Calculated properties

r2SCAN predicts that ordered Hf0.5Ti1.5C [P-3m1] has a B0 of 142 GPa. r2SCAN gives BaAlH5 [Pna21] a B0 of 40 GPa. r2SCAN+U gives Nd8NiCr7O24 [P-1] a B0 of 189 GPa. r2SCAN predicts that LaSnH [Cmcm] has a B0 of 66 GPa. PBEsol predicts that Si2Se [Cmcm] has a B0 of 32 GPa. r2SCAN gives NbNi12Sn3 [P4/mmm] a B0 of 196 GPa. r2SCAN+rVV10 gives RbNaPdSb2 [Cmcm] a B0 of 31 GPa. r2SCAN predicts that Sc5Rh4Ag [P4/mmm] has a B0 of 130 GPa. r2SCAN+rVV10 predicts that K2CdO2 [Pbcn] has a B0 of 49 GPa. In experiments on V2O3 (α-Al2O3 type (trigonal), R-3c), the bulk modulus is 167.82 GPa (single crystal, 298 K, isothermal, Hill average, ultrasonic pulse). r2SCAN+U gives vanadium sesquioxide [C2/c] a B0 of 216 GPa. r2SCAN predicts that Ti2Sn3O10 [P42/mnm] has a B0 of 215 GPa. r2SCAN predicts that beta-La2WO6 has a B0 of 130 GPa.